| crystal | space group | system | theory | remark | total formation energy of the relaxed residual defects [eV] |
|---|---|---|---|---|---|
| aluminium trifluoride | - | PKA on the Al sublattice, 176-atom α-AlF₃ supercell at 0 K, 6-fold F-coordinated recoil atom, direction ≈ [11-20] + 3°, 38° to the nearest bond, b = 0.2 Å for the Al atom 4.8 Å ahead, one trajectory, T_recoil = 61.6 eV | RPBE on r2SCAN geometries | not checked against measurements | 10.84 |
| moly disulfide | - | PKA on the S sublattice, 2H polytype (3 Mo neighbours), 150-atom box at 0 K on the r2SCAN+rVV10 lattice, knock-on velocity parallel to [-1 0.04 0.96 0.42], 4° from head-on at a bonded neighbour, clearing the Mo atom 2.4 Å ahead by 0.2 Å, single 24.8 eV knock-on run | PBEsol on r2SCAN geometries | not checked against measurements | 5.59 |
| BN | F-43m | recoiling B atom, bonded to 4 N, 184-atom cell at 0 K, kicked along [-1 0.15 0.55], 46° from pointing at a bonded neighbour, on a line that passes 0.7 Å from the N atom 2.9 Å ahead, one trajectory after a recoil of 97.2 eV | HSE06 on r2SCAN geometries | not checked against measurements | 15.41 |
| aluminium antimonide | #216 | PKA on the Al sublattice, PKA coordinated by 4 Sb, 144-atom supercell, 0 K, recoil direction [-1 -0.72 0.65], 11° from the direction to a bonded neighbor, impact parameter 0.5 Å with the Sb atom 2.6 Å ahead, single trajectory, PKA energy 18.8 eV | PBEsol on r2SCAN geometries | not checked against measurements; run without spin, though a magnetic state lies lower | 3.49 |